DFT results

* InTl2Rb3I6 (C2/m, #12): r²SCAN+rVV10 mean Bader basin volume (Rb) 30.3 Å³, mean Bader basin volume (Tl) 34.6 Å³, mean Bader basin volume (In) 33.7 Å³, mean Bader basin volume (I) 57.6 Å³
* NpBa2S6 (P42/nmc, #137): r²SCAN+rVV10 mean Bader basin volume (Ba) 26.0 Å³, mean Bader basin volume (Np) 18.1 Å³, mean Bader basin volume (S) 26.9 Å³
* CoNi2CuN (P4/mmm): r²SCAN mean Bader basin volume (Co) 10.2 Å³, mean Bader basin volume (Ni) 10.5 Å³, mean Bader basin volume (Cu) 12.4 Å³, mean Bader basin volume (N) 7.6 Å³
* BiIn2La (P4/mmm, #123): r²SCAN+rVV10 mean Bader basin volume (La) 23.7 Å³, mean Bader basin volume (In) 27.6 Å³, mean Bader basin volume (Bi) 33.6 Å³
* SrBaAs3 (Cmmm, #65): r²SCAN+rVV10 mean Bader basin volume (Ba) 27.5 Å³, mean Bader basin volume (Sr) 20.2 Å³, mean Bader basin volume (As) 31.7 Å³
* C12H17N3O2S (P-1, #2): r²SCAN+rVV10 mean Bader basin volume (C) 8.3 Å³, mean Bader basin volume (H) 6.2 Å³, mean Bader basin volume (O) 15.7 Å³, mean Bader basin volume (N) 16.8 Å³, mean Bader basin volume (S) 26.0 Å³
* Sr2LaCu6 (P6/mmm): r²SCAN mean Bader basin volume (Sr) 19.3 Å³, mean Bader basin volume (La) 23.9 Å³, mean Bader basin volume (Cu) 21.9 Å³
* C12H25Cl3CuN4 (R3, #146): r²SCAN+rVV10 mean Bader basin volume (N) 8.7 Å³, mean Bader basin volume (H) 5.8 Å³, mean Bader basin volume (Cu) 11.4 Å³, mean Bader basin volume (C) 7.8 Å³, mean Bader basin volume (Cl) 31.3 Å³
* PuCm2O6 (P-3m1): r²SCAN+U mean Bader basin volume (Pu) 14.2 Å³, mean Bader basin volume (Cm) 15.6 Å³, mean Bader basin volume (O) 12.3 Å³
* Pd2Co2O7 (Fd-3m, #227): r²SCAN+U mean Bader basin volume (Co) 8.9 Å³, mean Bader basin volume (Pd) 11.0 Å³, mean Bader basin volume (O) 10.2 Å³
* PtCa2Ge3 (Cm, #8): r²SCAN mean Bader basin volume (Ca) 13.7 Å³, mean Bader basin volume (Pt) 27.6 Å³, mean Bader basin volume (Ge) 22.6 Å³
* Tl3Cr2HfSe6 (C2/m): r²SCAN mean Bader basin volume (Tl) 30.1 Å³, mean Bader basin volume (Cr) 11.1 Å³, mean Bader basin volume (Hf) 13.3 Å³, mean Bader basin volume (Se) 28.6 Å³
* In2AgCu (Amm2, #38): r²SCAN mean Bader basin volume (Cu) 16.0 Å³, mean Bader basin volume (Ag) 19.7 Å³, mean Bader basin volume (In) 20.7 Å³
* Y6InAl2 (Immm): r²SCAN mean Bader basin volume (Y) 23.1 Å³, mean Bader basin volume (In) 48.1 Å³, mean Bader basin volume (Al) 34.9 Å³
* SnZnRh2 (P4/mmm, #123): r²SCAN mean Bader basin volume (Rh) 17.0 Å³, mean Bader basin volume (Zn) 11.1 Å³, mean Bader basin volume (Sn) 14.8 Å³
* AgMg2GaSe4 (I-42m): r²SCAN+rVV10 mean Bader basin volume (Ag) 24.0 Å³, mean Bader basin volume (Mg) 6.8 Å³, mean Bader basin volume (Ga) 14.4 Å³, mean Bader basin volume (Se) 37.5 Å³
* In3Sc4Si (Pmm2, #25): r²SCAN mean Bader basin volume (Sc) 13.3 Å³, mean Bader basin volume (In) 32.6 Å³, mean Bader basin volume (Si) 30.4 Å³
* Hg2KF7 (Cmmm, #65): r²SCAN mean Bader basin volume (K) 22.9 Å³, mean Bader basin volume (Hg) 14.8 Å³, mean Bader basin volume (F) 15.8 Å³
* Pt8Te (I4/mmm, #139): r²SCAN mean Bader basin volume (Pt) 16.0 Å³, mean Bader basin volume (Te) 15.8 Å³
* PdRu2La6Br3 (C2/m, #12): r²SCAN+rVV10 mean Bader basin volume (La) 25.1 Å³, mean Bader basin volume (Ru) 30.9 Å³, mean Bader basin volume (Pd) 31.9 Å³, mean Bader basin volume (Br) 35.9 Å³
* Fr2HgPo2 (C2/m): r²SCAN+rVV10 mean Bader basin volume (Fr) 47.6 Å³, mean Bader basin volume (Hg) 39.7 Å³, mean Bader basin volume (Po) 58.0 Å³
* Al5RhRu4 (P4/mmm, #123): r²SCAN mean Bader basin volume (Ru) 21.6 Å³, mean Bader basin volume (Rh) 21.2 Å³, mean Bader basin volume (Al) 4.9 Å³
* Tl3KCl4 (Cmmm, #65): r²SCAN+rVV10 mean Bader basin volume (K) 21.3 Å³, mean Bader basin volume (Tl) 32.2 Å³, mean Bader basin volume (Cl) 34.0 Å³
* Al2AgIr2FeTi2 (P-4m2, #115): r²SCAN mean Bader basin volume (Ti) 9.2 Å³, mean Bader basin volume (Fe) 14.4 Å³, mean Bader basin volume (Ir) 25.8 Å³, mean Bader basin volume (Ag) 17.7 Å³, mean Bader basin volume (Al) 6.3 Å³